DFT results

## hydroxylated rutile SnO2(110), with 4.7 terminal OH and 4.7 bridging OH per nm², ordered monolayer of the silanetriol C12H28O3Si (O-H* + R-Si(OH)3 → O-Si(OH)2R* + H2O, R = dodecyl), 4.66 molecules per nm², 2 per cell
rev-vdW-DF2 results
remark: this kind of calculation missed its lab check; sensitive to the slab's thickness; such tilts were far too large; the silanes aren't cross-linked; includes a rearrangement of the surface
mean tilt of the tails from the surface normal: 29 degrees

## pristine Mo(110), band of the skeletal bend at CH bonded to two C and three Mo (the 5th highest in wavenumber of 5 such; one mode per cell) at the reacting site after the step Pt(MeCp)Me3 → Pt(MeCp)Me2* + Me*, 1.1 nm² cell
r²SCAN+rVV10 results
remark: other bonds also changed, which the equation doesn't show; the product may have lower forms
share of the named motion in the band: 17 %

## H_i in the interfacial region of SiO2 on Si(111), 0.1 Å into the amorphous SiO2 from interface 1, bonded to 2 Si at charge +1, bonded to 1 Si at charge -1
HSE06 results
remark: one site in one model; shallow levels aren't counted; its rebonding leaves an atom further out short of a bond
stable charge with the Fermi level at the VBM of Si: 1 e
stable charge with the Fermi level at the CBM of Si: -1 e

## cubic ZnO (100) slab model (rock salt, Fm-3m, 8 cation layers, no substrate), 2×2 cell, with 4 H2O taken up on each face per 36 Å² cell
r²SCAN+rVV10 results
remark: not checked against measurements; sensitive to the arrangement of H; the k-mesh can miss a band edge
electron affinity (from the bulk band edge, mean of both faces): 4.28 eV